Calculated properties

With LAK, we obtain for BiO7SbSn2 (Imma, #74) (remark: doubtful: it includes the strain energy of another functional's geometry) an E_mix (ref. Bi2Sn2O7 and Sb2Sn2O7, both Fd-3m) of -2.241 meV/atom.
With SevenNet-0 (machine-learned potential), we obtain for Bi3SbSn4O14 (R-3m) (remark: doubtful: the cell and its end members may not have kept one structure) an E_mix (ref. Bi2Sn2O7 and Sb2Sn2O7, both Fd-3m) of -4.153 meV/atom.